First-principles data

orthorhombic Cu2YZn3 (space group Cmmm, No. 65) by PET-OMat-S (machine-learned potential) -> enthalpy of formation -0.28 eV atom⁻¹